[HSE12s+SOC] PbHg₃ZnS₅ in R3m: calculated smallest direct gap = 0.919 eV
[r²SCANh] Mg₂SiO₄ in P-3m1, [11-20] axis strained by +3.6%, remaining dimensions unchanged: calculated smallest direct gap = 6.262 eV; vs experiment: unstrained Mg2SiO4 (forsterite, Pnma): band gap = 8.4 eV (single crystal)
[HSEsol] Si₂SnGe in Cc, -1% [001] uniaxial strain: calculated smallest direct gap = 0.924 eV, strain energy = 0.987 meV/atom, uniaxial stress (+ tensile, − compressive) = -1.350 GPa
[GGA-PBEsol] Cd₃ZnS₂Te₂ in R3m (remark: doubtful: the gap is so narrow that the bands may be crossed or inverted): calculated smallest direct gap = 0.048 eV